TaMo3N4 (space group P-3m1); MACE-MPA-0 (machine-learned potential); elastic constant C44 167.6 GPa; Poisson's ratio (Hill average) 0.305; longitudinal speed of sound in a polycrystal 7.929 km/s; transverse speed of sound in a polycrystal 4.197 km/s; elastic Debye temperature 643.9 K
Nb6 Pd1 Rh1 (space group Pm3̄); r2SCAN; volume 17.2 Å³/atom